Calculated properties

| crystal | case | method | remark | ΔE_band relative to EF at cation plane no. 7 (defective − defect-free) [eV] | ΔE_band relative to EF at cation plane no. 8 (defective − defect-free) [eV] |
|---|---|---|---|---|---|
| shorted MIM capacitor with a wurtzite AlN(0001) dielectric and W(110) electrodes | 8 cation planes thick, bcc W strained to fit the film, abrupt single-domain model, polarized from bottom to top, with one N vacancy in the layer of cation plane 2 from the bottom, one per 42 Å², neutral cell, planes counted from the interface that the polarization points away from | r²SCAN+rVV10 | not checked against measurements | -0.07 | -0.03 |
| polar Pca2_1 Hf₀.₅Zr₀.₅O₂(001) slab between the (110) faces of two palladium electrodes shorted together | 8 cation planes thick, ordered alloy, fcc Pd strained to fit the film, abrupt single-domain model, polarization counted from cubic fluorite, polarized from bottom to top, with one O moved from the film's outermost layer into the electrode at the top interface, one per 79 Å², neutral cell, planes counted from the interface that the polarization points away from | r²SCAN+rVV10 | not checked against measurements; an electrode reconstructed; the defect may be spread over several sites | -0.54 | -0.40 |